Calculations on Al$_2$PdLi (space group Fm$\bar{3}$m, No. 225) (r2SCAN structure) with PBEsol + Boltzmann transport with a constant mean free path (remark: not checked against measurements) yield an orbital MR (B ⊥ I, Bλ = 100 T nm, three-axis average) of 0.85 %, an orbital MR (B ⊥ I, Bλ = 1000 T nm, three-axis average) of 19 %, an orbital Δρ/ρ (B ∥ I, three-axis average, Bℓ = 100 T nm) of 0.37 % and an orbital Δρ/ρ (B ∥ I, three-axis average, Bℓ = 1000 T nm) of 15 %. With PBEsol + Boltzmann transport with a constant mean free path, we obtain for Rh$_3$Ti (space group Pm$\bar{3}$m, No. 221) (r2SCAN structure) (remark: not checked against measurements) an orbital MR (B ⊥ I, Bλ = 100 T nm, three-axis average) of 0.53 %, an orbital MR (B ⊥ I, Bλ = 1000 T nm, three-axis average) of 21 %, an orbital Δρ/ρ (B ∥ I, three-axis average, Bℓ = 100 T nm) of 0.21 % and an orbital Δρ/ρ (B ∥ I, three-axis average, Bℓ = 1000 T nm) of 4.7 %. With r2SCAN + Boltzmann transport with a constant mean free path, we obtain for Mo2OsB2 (space group Pnnm) (r2SCAN structure, axes c < a < b) (remark: not checked against measurements) an orbital MR (B ⊥ I, Bλ = 100 T nm, three-axis average) of 3.9 %, an orbital MR (B ⊥ I, Bλ = 1000 T nm, three-axis average) of 71 %, an orbital Δρ/ρ (B ∥ I, three-axis average, Bℓ = 100 T nm) of 2.2 % and an orbital Δρ/ρ (B ∥ I, three-axis average, Bℓ = 1000 T nm) of 30 %. With r2SCAN + spin-orbit coupling + Boltzmann transport with a constant mean free path, we obtain for L10 HgPt (r2SCAN structure) (remark: not checked against measurements) an orbital MR (B ⊥ I, Bλ = 100 T nm, three-axis average) of 0.30 %, an orbital MR (B ⊥ I, Bλ = 1000 T nm, three-axis average) of 14 %, an orbital Δρ/ρ (B ∥ I, three-axis average, Bℓ = 100 T nm) of 0.061 % and an orbital Δρ/ρ (B ∥ I, three-axis average, Bℓ = 1000 T nm) of 1.5 %. With r2SCAN + Boltzmann transport with a constant mean free path, we obtain for CuScGe (space group P$\bar{6}$2m, No. 189) (r2SCAN structure) (remark: not checked against measurements) an orbital MR (B ⊥ I, Bλ = 100 T nm, three-axis average) of 1.1 %, an orbital MR (B ⊥ I, Bλ = 1000 T nm, three-axis average) of 61 %, an orbital Δρ/ρ (B ∥ I, three-axis average, Bℓ = 100 T nm) of 0.32 % and an orbital Δρ/ρ (B ∥ I, three-axis average, Bℓ = 1000 T nm) of 10 %. With PBEsol + Boltzmann transport with a constant mean free path, we obtain for Pt$_2$YB (space group P6$_2$22, No. 180) (r2SCAN structure) (remark: not checked against measurements) an orbital MR (B ⊥ I, Bλ = 100 T nm, three-axis average) of 2.3 %, an orbital MR (B ⊥ I, Bλ = 1000 T nm, three-axis average) of 85 %, an orbital Δρ/ρ (B ∥ I, three-axis average, Bℓ = 100 T nm) of 0.65 % and an orbital Δρ/ρ (B ∥ I, three-axis average, Bℓ = 1000 T nm) of 13 %. Calculations on PdAl2 (space group Fm-3m) (r2SCAN structure) with PBEsol + Boltzmann transport with a constant mean free path (remark: not checked against measurements) yield an orbital MR (B ⊥ I, Bλ = 100 T nm, three-axis average) of 0.46 %, an orbital MR (B ⊥ I, Bλ = 1000 T nm, three-axis average) of 16 %, an orbital Δρ/ρ (B ∥ I, three-axis average, Bℓ = 100 T nm) of 0.28 % and an orbital Δρ/ρ (B ∥ I, three-axis average, Bℓ = 1000 T nm) of 8.9 %. With r2SCAN + spin-orbit coupling + Boltzmann transport with a constant mean free path, we obtain for tetragonal LaC2 (space group I4/mmm) (r2SCAN structure) (remark: not checked against measurements) an orbital MR (B ⊥ I, Bλ = 100 T nm, three-axis average) of 0.88 %, an orbital MR (B ⊥ I, Bλ = 1000 T nm, three-axis average) of 15 %, an orbital Δρ/ρ (B ∥ I, three-axis average, Bℓ = 100 T nm) of 0.15 % and an orbital Δρ/ρ (B ∥ I, three-axis average, Bℓ = 1000 T nm) of 3.3 %. With LAK + Boltzmann transport with a constant mean free path, we obtain for NaTl (space group Fd-3m) (r2SCAN structure) (remark: not checked against measurements; the lattice has imaginary phonons at 295 K in one or more functionals) an orbital MR (B ⊥ I, Bλ = 100 T nm, three-axis average) of 3.2 %, an orbital MR (B ⊥ I, Bλ = 1000 T nm, three-axis average) of 89 %, an orbital Δρ/ρ (B ∥ I, three-axis average, Bℓ = 100 T nm) of 2.2 % and an orbital Δρ/ρ (B ∥ I, three-axis average, Bℓ = 1000 T nm) of 40 %. With LAK + Boltzmann transport with a constant mean free path, we obtain for LaB$_6$ (space group Pm$\bar{3}$m, No. 221) (r2SCAN structure) (remark: not checked against measurements) an orbital MR (B ⊥ I, Bλ = 100 T nm, three-axis average) of 1.1 %, an orbital MR (B ⊥ I, Bλ = 1000 T nm, three-axis average) of 16 %, an orbital Δρ/ρ (B ∥ I, three-axis average, Bℓ = 100 T nm) of 1.2 % and an orbital Δρ/ρ (B ∥ I, three-axis average, Bℓ = 1000 T nm) of 15 %. Calculations on Ga$_8$CoY$_2$ (space group P4/mmm, No. 123) (r2SCAN structure) with r2SCAN + Boltzmann transport with a constant mean free path (remark: not checked against measurements) yield an orbital MR (B ⊥ I, Bλ = 100 T nm, three-axis average) of 2.7 %, an orbital MR (B ⊥ I, Bλ = 1000 T nm, three-axis average) of 58 %, an orbital Δρ/ρ (B ∥ I, three-axis average, Bℓ = 100 T nm) of 1.3 % and an orbital Δρ/ρ (B ∥ I, three-axis average, Bℓ = 1000 T nm) of 18 %. Calculations on Al$_3$Ni$_2$La$_5$ (space group Cmcm, No. 63) (r2SCAN structure, axes b < c < a) with LAK + Boltzmann transport with a constant mean free path (remark: not checked against measurements) yield an orbital MR (B ⊥ I, Bλ = 100 T nm, three-axis average) of 4.0 %, an orbital MR (B ⊥ I, Bλ = 1000 T nm, three-axis average) of 76 %, an orbital Δρ/ρ (B ∥ I, three-axis average, Bℓ = 100 T nm) of 2.0 % and an orbital Δρ/ρ (B ∥ I, three-axis average, Bℓ = 1000 T nm) of 29 %. With r2SCAN + Boltzmann transport with a constant mean free path, we obtain for shandite-type Tl$_2$Pd$_3$S$_2$ (r2SCAN structure) (remark: not checked against measurements) an orbital MR (B ⊥ I, Bλ = 100 T nm, three-axis average) of 3.1 %, an orbital MR (B ⊥ I, Bλ = 1000 T nm, three-axis average) of 92 %, an orbital Δρ/ρ (B ∥ I, three-axis average, Bℓ = 100 T nm) of 2.0 % and an orbital Δρ/ρ (B ∥ I, three-axis average, Bℓ = 1000 T nm) of 47 %. Calculations on CuScSi (space group P$\bar{6}$2m, No. 189) (r2SCAN structure) with HSE06 + Boltzmann transport with a constant mean free path (remark: not checked against measurements) yield an orbital MR (B ⊥ I, Bλ = 100 T nm, three-axis average) of 1.1 %, an orbital MR (B ⊥ I, Bλ = 1000 T nm, three-axis average) of 56 %, an orbital Δρ/ρ (B ∥ I, three-axis average, Bℓ = 100 T nm) of 0.36 % and an orbital Δρ/ρ (B ∥ I, three-axis average, Bℓ = 1000 T nm) of 10 %. With r2SCAN + Boltzmann transport with a constant mean free path, we obtain for TiP-type HfP (space group P63/mmc) (r2SCAN structure) (remark: not checked against measurements) an orbital MR (B ⊥ I, Bλ = 100 T nm, three-axis average) of 4.1 %, an orbital MR (B ⊥ I, Bλ = 1000 T nm, three-axis average) of 100 %, an orbital Δρ/ρ (B ∥ I, three-axis average, Bℓ = 100 T nm) of 2.3 % and an orbital Δρ/ρ (B ∥ I, three-axis average, Bℓ = 1000 T nm) of 37 %. Calculations on AlZr$_5$Sb$_3$ (space group P6$_3$/mcm, No. 193) (r2SCAN structure) with PBEsol + Boltzmann transport with a constant mean free path (remark: not checked against measurements) yield an orbital MR (B ⊥ I, Bλ = 100 T nm, three-axis average) of 5.5 %, an orbital MR (B ⊥ I, Bλ = 1000 T nm, three-axis average) of 110 %, an orbital Δρ/ρ (B ∥ I, three-axis average, Bℓ = 100 T nm) of 2.8 % and an orbital Δρ/ρ (B ∥ I, three-axis average, Bℓ = 1000 T nm) of 28 %.